First-principles data

| Crystal | Symmetry | Case | expt. | Theory | Remark | Formation energy E_f [eV] |
|---|---|---|---|---|---|---|
| rhombohedral La2ScAlO6 | No. 148 | neutral Sc-on-La antisite defect (Sc_{La}), supercell size: 30 atoms, reference: pure elements | - | SevenNet-0 (machine-learned potential) | - | 0.9 |
| Mg3HgO4 | Cmmm | neutral Hg-on-Mg antisite (site 1 of 2), 32-atom cell, from the pure elements | - | GGA-PBE | doubtful | 5.2 |
| hexagonal TlBi2 | No. 191 | neutral Bi-on-Tl antisite defect (Bi_{Tl}), 36-site supercell, μ_Bi at the Bi-rich limit | - | rSCAN | doubtful: it includes the strain energy of another functional's geometry | 0.8 |
| monoclinic ordered Ge0.25Sn0.75O2 | No. 10 | neutral Sn vacancy defect (v_{Sn}) (site 1 of 2), supercell size: 48 atoms, reference: pure elements | - | GGA-PBEsol | - | 12.5 |
| tetragonal AuGaAl | No. 119 | neutral Ga-on-Au antisite defect (Ga_{Au}), (001) biaxial strain ε = +4.5%, 24-atom cell, relative to the pure elements | - | GGA-PBEsol | - | 1.1 |
| FeCoNi6 | P4/mmm | neutral Ni vacancy (next to 4 Co and 8 Ni), 32-atom cell, from the pure elements | - | r²SCAN | doubtful: it includes the strain energy of another functional's geometry | 1.6 |
| Ga2AlN3 | P63mc | neutral H interstitial, 48-atom cell, from the pure elements | - | GGA-PBEsol | - | 3.0 |
| orthorhombic TiNb2TaSi4 | No. 25 | neutral Si-on-Ti antisite defect (Si_{Ti}), supercell size: 32 atoms, reference: pure elements | - | GGA-PBEsol | - | 1.9 |
| tetragonal ordered ZrGe0.5Si0.5O4 | No. 82 | neutral Zr vacancy defect (v_{Zr}) (site 1 of 2), supercell size: 24 atoms, reference: pure elements | - | SevenNet-l3i5+D3(BJ) (machine-learned potential) | - | 16.6 |
| ZrTa2C3 | P-3m1 | neutral C vacancy (next to 6 Ta), 24-atom cell, from the pure elements | - | GGA-PBEsol | - | 0.8 |
| monoclinic hafnium oxide | No. 14 | neutral O vacancy defect (v_{O}) (4-fold site), 24-site supercell, μ_O at the O-rich limit | - | r²SCAN | doubtful: it includes the strain energy of another functional's geometry | 7.0 |
| orthorhombic ordered MgSe0.5Te0.5 | No. 31 | neutral Mg vacancy defect (v_{Mg}) (next to 1 Se and 3 Te), supercell size: 32 atoms, reference: pure elements | - | PET-MAD-S 1.6 (machine-learned potential) | - | 3.9 |
| triclinic ordered Ge0.75Si0.25 | No. 2 | neutral Si vacancy defect (v_{Si}) (next to 4 Ge), 32-site supercell, μ_Ge at the Ge-rich limit | - | GGA-PBEsol | doubtful: it includes the strain energy of another functional's geometry | 2.4 |
| hexagonal ordered W0.5Mo0.5Se2 | No. 187 | neutral Se vacancy defect (v_{Se}) (next to 3 Mo), (0001) biaxial strain ε = -1.2%, 24-atom cell, relative to the pure elements | - | optB86b-vdW | doubtful: it includes the strain energy of another functional's geometry | 2.8 |
| monoclinic In3As2Sb | No. 6 | neutral As vacancy defect (v_{As}) (site 4 of 4), supercell size: 24 atoms, reference: pure elements | - | DFT-LDA | doubtful: it includes the strain energy of another functional's geometry | 2.5 |
| orthorhombic W2MoSi6 | No. 21 | neutral Si-on-W antisite defect (Si_{W}), supercell size: 36 atoms, reference: pure elements | - | PET-MAD-S 1.6 (machine-learned potential) | - | 4.4 |
| CsCl-type LaHg | No. 221 | neutral La vacancy defect (v_{La}), 32-site supercell, μ_Hg at the Hg-rich limit | - | GGA-PBE | - | 0.4 |
| trigonal tellurium | - | neutral Te vacancy (v_{Te}), supercell size: 27 atoms, reference: pure elements | Te (P3121): vacancy formation energy = 0.8 eV (single crystal, approximate, from quenched-in acceptor concentration attributed to vacancies, quenching) | PET-OMat-S (machine-learned potential) | doubtful: it relaxed to a cell whose proportions differ from the given one's by over 8% | 0.8 |
| tetragonal ordered Hf0.5Zr0.5SiO4 | No. 119 | neutral Si vacancy defect (v_{Si}) (site 2 of 2), supercell size: 36 atoms, reference: pure elements | - | r²SCAN | - | 16.0 |
| beta-Ge3N4 | P63/m | neutral N vacancy (site 1 of 2), 28-atom cell, Ge-rich | - | MACE-MPA-0 (machine-learned potential) | - | 1.7 |
| monoclinic ordered Ga0.4Al0.6Sb | No. 8 | neutral Ga-on-Al antisite defect (Ga_{Al}) (site 1 of 3), supercell size: 30 atoms, reference: pure elements | - | DFT-LDA | - | 0.0 |
| ZrTi4N5 | C2/m | neutral Ti vacancy (site 1 of 2), 30-atom cell, from the pure elements | - | r²SCAN | - | 2.8 |
| Pb4SnSe4Te | Cm | neutral Pb vacancy (site 1 of 4), 30-atom cell, from the pure elements | - | GGA-PBEsol | - | 1.7 |
| RhNiAs | P4/nmm | neutral As vacancy, 24-atom cell, from the pure elements | - | GGA-PBEsol | - | 3.7 |
| monoclinic ordered Ga0.2Al0.8N | No. 12 | neutral native N interstitial (N_{i}), supercell size: 30 atoms, reference: pure elements | - | PBE+D3(BJ) | doubtful: it includes the strain energy of another functional's geometry | 4.4 |
| alpha-Ga4GeO8 | No. 12 | neutral native O interstitial (O_{i}), supercell size: 26 atoms, reference: pure elements | - | LAK | doubtful: it includes the strain energy of another functional's geometry | 2.1 |
| hexagonal Nb3CN2 | No. 187 | neutral Nb vacancy defect (v_{Nb}) (next to 3 C and 3 N), supercell size: 24 atoms, reference: pure elements | - | PET-OMat-S (machine-learned potential) | - | 5.0 |
| monoclinic In4AlGaN6 | No. 8 | neutral native N interstitial (N_{i}), supercell size: 36 atoms, reference: pure elements | - | GGA-PBE | - | 3.0 |
| Ga8Se5S3 | P3m1 | neutral Cu interstitial, 48-atom cell, from the pure elements | - | r2SCAN+D3(BJ) | - | 2.2 |
| tetragonal Ba2GaTaO6 | No. 123 | neutral O vacancy defect (v_{O}) (next to 1 Ga and 1 Ta), supercell size: 30 atoms, reference: pure elements | - | GGA-PBE | doubtful: it includes the strain energy of another functional's geometry | 5.4 |
| hexagonal ordered TiSi0.5Ge0.5 | No. 187 | neutral C interstitial (C_{i}), supercell size: 36 atoms, reference: pure elements | - | GGA-PBEsol | - | 0.0 |
| tetragonal Ga2S2Te | No. 109 | neutral native Ga interstitial (Ga_{i}), supercell size: 30 atoms, reference: pure elements | - | r²SCAN | doubtful: it includes the strain energy of another functional's geometry | 2.5 |